First-principles data

Within HISS, an O vacancy with added S near the interface of amorphous Al2O3 on β-Ga2O3(-201) (1.1 Å into the amorphous Al2O3 from interface 1) (remark: one site in one model; a metastable level in HSE06; includes a wider rearrangement of the stack; the same calculation in HSE06 missed its lab check) is found to have a transition level above valence band of β-Ga2O3 (+3/+2) of 1.53 eV and a transition level above valence band of β-Ga2O3 (+2/+1) of 3.27 eV. H_i near a-SiO2 on β-Ga2O3(-201) (5.2 Å into the β-Ga2O3 from interface 2, bonded to 1 O at charge +1, bonded to 2 Ga at charge -1) was studied in r2SCAN (remark: one site in one model; one charge is only metastable; its depth differs with its charge; the same calculation in HSE06 missed its lab check), where its transition level above valence band of β-Ga2O3 (+1/-1) equals 3.03 eV.